Calculated properties

* Sr2AuAl [R3m]: PBEsol (remark: doubtful) c-axis Drude plasma frequency 3.213 eV
* CaPdN [P42/mmc]: r2SCAN (remark: doubtful: two programs disagree under PBEsol) c-axis Drude plasma frequency 1.154 eV, ρλ along the c-axis 246.7 10⁻¹⁶ Ω m²
* MgYNi2P2 [P-3m1]: r2SCAN (remark: doubtful: two programs disagree under PBEsol) c-axis Drude plasma frequency 1.681 eV, ρλ along the c-axis 68.62 10⁻¹⁶ Ω m²
* Ba3Ca [P4/mmm]: r2SCAN c-axis Drude plasma frequency 1.897 eV, basal-plane ρλ 32.80 10⁻¹⁶ Ω m², ρλ along the c-axis 34.42 10⁻¹⁶ Ω m²
* Sc3NiAu2 [P4/mmm]: r2SCAN (remark: doubtful) c-axis Drude plasma frequency 4.699 eV
* Ca2PdAuP2 [P-6m2]: r2SCAN (remark: doubtful: two programs disagree under PBEsol) c-axis Drude plasma frequency 0.191 eV, ρλ along the c-axis 13290 10⁻¹⁶ Ω m²
* NiIr2 [P-3m1]: r2SCAN c-axis Drude plasma frequency 7.593 eV, direction-averaged resistivity scaling figure of merit (ρ0λ) 4.752 10⁻¹⁶ Ω m², basal-plane ρλ 4.699 10⁻¹⁶ Ω m², ρλ along the c-axis 4.862 10⁻¹⁶ Ω m²
* Ta2GaC [R-3m]: PBEsol c-axis Drude plasma frequency 5.023 eV, direction-averaged resistivity scaling figure of merit (ρ0λ) 11.34 10⁻¹⁶ Ω m², basal-plane ρλ 10.79 10⁻¹⁶ Ω m², ρλ along the c-axis 12.63 10⁻¹⁶ Ω m², energy difference ΔE with respect to the R3m phase 97.03 meV/atom, Hill-averaged Poisson ratio 0.332
* Lu2TeS [R-3m]: PBEsol (remark: doubtful) c-axis Drude plasma frequency 1.324 eV, ρλ along the c-axis 108.8 10⁻¹⁶ Ω m²